First-principles data

Within DFT-HSE06, Si adatom on freestanding monolayer 1T-SnS<sub>2</sub> (remark: the same atoms are lower as another defect; such sites, shapes and spins missed their lab check) is found to have a net magnetic moment from spin at q = -1 of 1 Bohr magnetons, a separation between the Si atom and its closest neighbour, S, for q = -1 of 2.12 Å, a Bader net charge on silicon in charge state -1 of 2.03 e, a net magnetic moment from spin at q = -2 of 0.0 Bohr magnetons, a separation between the Si atom and its closest neighbour, S, for q = -2 of 2.12 Å and a Bader net charge on silicon in charge state -2 of 2.05 e.

the reaction CoCp(CO)2* → Co(CO)2* + (Cp)* on Si-terminated CoSi2(111) precovered with 2.7 N(CH3)2 per nm² (slab area 1.49 × 10⁻¹⁴ cm² per cell) was studied in optB88-vdW//rev-vdW-DF2 (remark: the same calculation in rev-vdW-DF2 missed its lab check on clean surfaces' barriers; a lower path may have been missed; the saddle is mainly another motion than the bond's breaking; DFT didn't follow the whole path), where its E<sub>a</sub> from the adsorbed reactant equals 1.00 eV and its energy of the activated complex relative to the reactant in the gas phase equals -0.33 eV.

A C atom (in CO; bonded to O, and to Al of the surface) of the adsorbed product of the step CCTBA → CO* + C11H10Co2O5* (CCTBA dissociates at its Co-C bond) on bare Al(111) surface (areal coverage of 0.91 per square nanometer) was studied in r2SCAN+rVV10 (remark: the product may have lower forms), where its internuclear distance of the carbon-oxygen bond equals 1.14 Å, its adsorbate–substrate bond distance d(C–Al) equals 2.01 Å and its perpendicular height above the outermost heavy atom of the adsorbate-free substrate equals 2.0 Å.

Within PBE0-D3(BJ)/SMD//B3LYP-D4 with no outer waters, the aqueous equilibrium [Hf(OH)4(H2O)2] + C4H6O4 ⇌ [Hf(C4H4O4)(OH)2(H2O)2] + 2 H2O (ligand, in any protonation state: succinate) (remark: not checked against measurements, and ωB97M-V/SMD's mean absolute error on binding constants is 9.3 log units) is found to have a log_10 K (25 °C) of 7.8.